## amorphous Si₂N₂O surface model with NH₂, OH and NH groups at respective areal densities of 1.7, 3.4 and 3.4 nm⁻², reaction O-H* + RuCp2 → O-Ru(C5H5)* + CpH (RuCp2 = bis(cyclopentadienyl)ruthenium), 1.18 nm² cell
r2SCAN+rVV10 results
remark: one patch of a glass that a learned potential made; the slab has a lower form
QTAIM charge of the reacting H atom at the transition state: 0.31 e
QTAIM charge of the reacting Ru atom at the transition state: 0.81 e